Computed values

compound	space group	system	functional	remark	result	expt.
InGaP2	Cm	neutral P interstitial, 36-atom cell	DFT (PBE)	doubtful: the moment doesn't fit the electron count, so bands are partly filled on this k-mesh	computed gap between filled and empty levels 0.000 eV	-
Ta	-	(111) film, about 10 Å thick	DFT (PBEsol)	-	density of states within about 0.2 eV of the Fermi level 1.159 states/eV per atom	-
Hf₃Ti₂N₅	R3̄m, #166	-	DFT (PBE)	-	lattice constant a 3.150 Å; lattice constant c 38.23 Å	-
3R-gallium selenide	-	neutral Ga(Se) (site 2 of 2), 28-atom cell, Ga-rich	PBE+D3	doubtful: it includes the strain energy of another functional's geometry	formation energy 1.76 eV	-
cubic K₂AgSbCl₆	-	-	DFT (PBEsol)	-	mean electronic relative permittivity 4.723; long-wavelength refractive index (mean over directions) 2.173; birefringence (extraordinary less ordinary index) 0.000	-
lithium bismuthate (LiBiO₃)	R3̄, #148	neutral Liᵢ, 40-atom cell, from the pure elements	DFT (PBEsol)	-	formation energy -2.55 eV	-
(101̄0) PtCuSn₂ surface	P3̄m1, #164	14.1 Å film	DFT (LDA)	-	mean distance to the nearest neighbour 2.611 Å; distance between the film's outermost nuclei 12.74 Å; shortest distance between two atoms 2.560 Å	-
indium oxide (In₂O₃)	Pbcn, #60	(010) face, 8.3 Å film	PBE0@PBE	-	electron affinity 5.63 eV	In2O3 (Ia-3): electron affinity 4.45 eV
(010) TlGaAlP₃ surface	Imm2, #44	4.0 Å film	DFT (LDA)	-	ionization potential 5.41 eV	-
Zn2STe	P3m1	neutral H interstitial, 36-atom cell	DFT (PBEsol)	-	largest shift of a host atom 0.942 Å	-
(112̄0) Ti₃NbCN₃ surface	R3m, #160	6.0 Å film	DFT (PBEsol)	-	work function 3.58 eV	-
D022 niobium trialuminide	-	Zn(Al) (site 2 of 2), 1 in 27	PET-MAD-S 1.6 (machine-learned potential)	-	substitution energy 0.42 eV	-
corundum-type indium sulfide	-	Cd(In), 1 in 12	DFT (PBE)	-	lattice constant a 6.649 Å; lattice constant c 17.90 Å; mean distance from the doped site to its 6 nearest neighbours 2.700 Å; change in volume per atom 0.207 %	-
Mo₆PtAl	Pm3̄, #200	neutral Al(Pt), 32-atom cell, from the pure elements	DFT (PBEsol)	-	formation energy 0.09 eV	-
Ba₂OI₂	Ibam, #72	Se(I), 12.5% Se	PBE+D3	-	net spin moment of the cell 1 μB; largest spin moment on one atom 0.734 μB	-
(100) CaNi₂As₂ surface	I4/mmm, #139	8.2 Å film	DFT (PBE)	-	work function 4.08 eV	-
Zn₆P₃Br₂Cl	P31m, #157	-	PBEsol+D3(BJ)	-	energy of mixing from Zn2PBr and Zn2PCl in the P3m1 structure 0.215 meV/atom	-
InAlSe2	-	sheet	PBE+rVV10L	doubtful	ionization potential 5.96 eV	-
CaCdSn₂O₆	R3, #146	-	PW91	doubtful: it includes the strain energy of another functional's geometry	energy of mixing from CaSnO3 and CdSnO3 in the R-3 structure -5.978 meV/atom	-
GeSi₇	Pm, #6	Ga(Si) (site 7 of 7), 1 in 28	DFT (PBE)	-	lattice constant a 6.434 Å; lattice constant b 3.857 Å; lattice constant c 6.729 Å; mean distance from the doped site to its 4 nearest neighbours 2.426 Å; change in volume per atom 0.396 %	-
(112̄0) alpha-germanium telluride surface	R3m, #160	16.9 Å film	DFT (LDA)	-	electron affinity 4.24 eV	GeTe (R3m): electron affinity 4.2 eV (2e+20 carriers per cm³, from Al-Al2O3-GeTe junction, tunnelling)
alpha-ThSi2-type LaSi2	I41/amd	(100) surface, 4.3 Å film	DFT (LDA)	doubtful	density of states within about 0.2 eV of the Fermi level 0.362 states/eV per atom	-
(111) L12 scandium trialuminide surface	-	11.8 Å film	WC	-	density of states within about 0.2 eV of the Fermi level 0.479 states/eV per atom	-
perovskite potassium magnesium fluoride	-	neutral Liᵢ, 40-atom cell, from the pure elements	PBEsol+D3(BJ)	doubtful: it includes the strain energy of another functional's geometry	formation energy 3.09 eV	-